DFT results

PET-OMat-S (machine-learned potential) gives CoNi2Cu5 [R3m] a formation energy of 0.02 eV per atom.
r²SCAN predicts that a neutral Mn-on-B antisite (next to 2 B, 2 Co, 4 Fe and 2 Mn) in MnFe6CoB4 [Cmm2] (36-atom cell) (remark: doubtful) has a D(E) averaged from about 0.4 eV below to about 0.4 eV above E_F of 0.517 states/eV per atom, a spin polarization near the Fermi level of -30.87 %, a total spin moment per cell of 50.72 Bohr magnetons and a highest spin moment of any atom of 2.707 Bohr magnetons.
LAK predicts that Al2ScCd [I4/mmm] has a D(E) averaged from about 0.4 eV below to about 0.4 eV above E_F of 0.479 states/eV per atom.
PET-OMAD-S (machine-learned potential) predicts that a neutral Si interstitial in Ca2Pt3ZnSi4 [P-4m2] (40-atom cell, from the pure elements) has a defect formation energy of 2.49 eV.
TASK predicts that Ca6ZrSe8 [Fm-3m] has a calculated width of the largest electronic gap close to E_F of 2.734 eV and a calculated HOMO-LUMO gap of 2.734 eV.
r2SCAN-L predicts that a neutral Pt-on-Sc antisite in Mg2Sc2Pt3 [R-3m] (49-atom cell, from the pure elements) (remark: doubtful: it includes the strain energy of another functional's geometry) has a defect formation energy of 1.60 eV.
PBEsol gives Mg2Zn3Se4Te [Cm] a hole conductivity effective mass (directional harmonic mean) of 0.400 m_0.
PBEsol gives Hf2MnFe3 [R-3m] a net magnetization of 0.89 Bohr magnetons per atom.
HSE06 predicts that oxygen-site sulfur (site 2 of 2) in trirutile Ta2VO6 (1 in every 24 substituted) (remark: not the ground state) has a lattice parameter a of 4.825 Å, a c lattice constant of 9.211 Å, an average distance from the dopant site to its 3 nearest neighbors of 2.317 Å and a ΔV_atom/V_atom of 2.845 %.
PET-OMAD-S (machine-learned potential) predicts that PdCuAg5Au [Fmm2] has a ΔH_mix relative to PdCuAu6 (I4/mmm) and PdCuAg6 (I4/mmm) of -9.421 meV atom⁻¹.
r²SCAN gives nitrogen-site carbon (next to 3 B) in AlB4N5 [Imm2] (1 in every 25 substituted) a total spin moment per cell of 1 Bohr magnetons and a highest spin moment of any atom of 0.310 Bohr magnetons.
PBEsol gives a neutral zirconium vacancy in ZrNi4Ag [F-43m] (supercell size: 24 atoms) a D(E) averaged from about 0.4 eV below to about 0.4 eV above E_F of 1.011 states/eV per atom, a total spin moment per cell of 0.027 Bohr magnetons and a highest spin moment of any atom of 0.002 Bohr magnetons.